hR24-tungsten triboride, vanadium on the W site, 12.5% V-doped by r²SCAN -> N(E) within ~0.4 eV of E$_{F}$ 0.092 states/eV per atom
Y$_{2}$Pd$_{5}$Ag (I4/mmm), Mg on the Ag site (Mg$_{\mathrm{Ag}}$), 1 out of 4 by r²SCAN (remark: doubtful) -> N(E) within ~0.4 eV of E$_{F}$ 0.154 states/eV per atom
γ-TiAl (P4/mmm), Rh substituting for Ti, 1 in 16 by r2SCAN+rVV10 -> N(E) within ~0.4 eV of E$_{F}$ 0.798 states/eV per atom
Mg$_{2}$Ta$_{2}$Ir$_{3}$ (R$\bar{3}$m) by HISS -> N(E) within ~0.4 eV of E$_{F}$ 0.271 states/eV per atom
AgMnSe2 (P-3m1), neutral Mn-on-Ag antisite, 36-atom cell by r²SCAN -> N(E) within ~0.4 eV of E$_{F}$ 0.364 states/eV per atom, spin polarisation near the Fermi level 94.56 %, net spin magnetisation per cell 42 μ_B, maximum local spin moment 4.564 μ_B
Ca$_{2}$MgCu$_{4}$Si$_{3}$ (P$\bar{4}$m2), Sb on the Si site (Sb$_{\mathrm{Si}}$) (4-fold site), 1 out of 12 by HSE06 -> N(E) within ~0.4 eV of E$_{F}$ 0.315 states/eV per atom
Np$_{4}$SO$_{3}$ (Pm$\bar{3}$m), Ta on the Np site (Ta$_{\mathrm{Np}}$) (next to 4 O and 2 S), 25% Ta-doped by TASK (remark: doubtful) -> N(E) within ~0.4 eV of E$_{F}$ 0.737 states/eV per atom, spin polarisation near the Fermi level 67.49 %
CoFe (P4mm), neutral B interstitial, 32-atom cell by PBEsol -> N(E) within ~0.4 eV of E$_{F}$ 0.848 states/eV per atom, spin polarisation near the Fermi level -51.10 %, net spin magnetisation per cell 67.38 μ_B, maximum local spin moment 2.705 μ_B
Ca$_{2}$AgZn$_{3}$Sn$_{4}$ (C222) by optB86b-vdW -> N(E) within ~0.4 eV of E$_{F}$ 0.259 states/eV per atom
Ce$_{5}$Fe$_{2}$B$_{6}$ (R$\bar{3}$m) by r2SCAN-L -> N(E) within ~0.4 eV of E$_{F}$ 1.098 states/eV per atom
TaNb4Cu4Si4 (I4/m), Ag substituting for Cu, 1 in 8 by r²SCAN -> N(E) within ~0.4 eV of E$_{F}$ 0.309 states/eV per atom
Mg$_{3}$YZn$_{3}$ (P6$_{3}$/m), neutral antisite Mg on the Y sublattice (Mg$_{\mathrm{Y}}$), supercell size: 28 atoms by HISS -> N(E) within ~0.4 eV of E$_{F}$ 0.323 states/eV per atom
LaTa$_{2}$Ir$_{2}$ (I4/mmm), Au on the Ir site (Au$_{\mathrm{Ir}}$), 1 out of 10 by r2SCAN+rVV10+SOC -> N(E) within ~0.4 eV of E$_{F}$ 0.613 states/eV per atom
Sc$_{2}$Ir$_{6}$B (Fm$\bar{3}$m), Ti on the Sc site (Ti$_{\mathrm{Sc}}$), 1 out of 8 by r2SCAN+SOC -> N(E) within ~0.4 eV of E$_{F}$ 0.451 states/eV per atom
TiNb$_{4}$TaC$_{6}$ (P1), P on the C site (P$_{\mathrm{C}}$) (next to 3 Nb, 1 Ta and 2 Ti), 1 out of 18 by PBEsol -> N(E) within ~0.4 eV of E$_{F}$ 0.341 states/eV per atom
Nb2Mo4IrAl (Pm), neutral Nb vacancy (site 1 of 2), 32-atom cell by PBEsol -> N(E) within ~0.4 eV of E$_{F}$ 0.921 states/eV per atom
GaAl$_{3}$N$_{2}$As$_{2}$ (Pm), neutral antisite Al on the Ga sublattice (Al$_{\mathrm{Ga}}$), supercell size: 32 atoms by OFR2 -> N(E) within ~0.4 eV of E$_{F}$ 0.041 states/eV per atom
Sr$_{4}$Pt$_{2}$Cu$_{6}$PbAs$_{7}$ (C2), close dopant pair by HSE06 -> N(E) within ~0.4 eV of E$_{F}$ 0.316 states/eV per atom
Sc6O5 (C2/m), neutral O vacancy (site 2 of 3), 33-atom cell by r2SCAN+rVV10 -> N(E) within ~0.4 eV of E$_{F}$ 0.511 states/eV per atom
Ti$_{2}$Ni$_{2}$Cu$_{2}$InAl (P$\bar{4}$m2), neutral Ti vacancy defect (Vac$_{\mathrm{Ti}}$) (8-fold site), supercell size: 32 atoms by r2SCAN+rVV10 -> N(E) within ~0.4 eV of E$_{F}$ 0.553 states/eV per atom
SrYCr$_{2}$O$_{8}$ (I$\bar{4}$m2), neutral Cr vacancy defect (Vac$_{\mathrm{Cr}}$) (site 1 of 2), supercell size: 36 atoms by r²SCAN -> N(E) within ~0.4 eV of E$_{F}$ 0.112 states/eV per atom, spin polarisation near the Fermi level -34.53 %, net spin magnetisation per cell 1 μ_B, maximum local spin moment 0.662 μ_B
Ti$_{3}$Mn$_{8}$Al (P3m1), Zr on the Ti site (Zr$_{\mathrm{Ti}}$) (next to 3 Al, 12 Mn and 1 Ti), 1 out of 9 by HSE06 (remark: doubtful: the cells may differ in a second way, such as a distortion that only some of them made, so their differences needn't come from the stated change) -> N(E) within ~0.4 eV of E$_{F}$ 0.572 states/eV per atom
Ag$_{2}$CuSbS$_{4}$ (I$\bar{4}$2m), I on the S site (I$_{\mathrm{S}}$), 1 out of 16 by r²SCAN -> N(E) within ~0.4 eV of E$_{F}$ 0.307 states/eV per atom
Ba$_{2}$CuZn$_{3}$Sn$_{4}$ (C222), Ge on the Sn site (Ge$_{\mathrm{Sn}}$) (site 1 of 3), 1 out of 12 by r²SCAN -> N(E) within ~0.4 eV of E$_{F}$ 0.318 states/eV per atom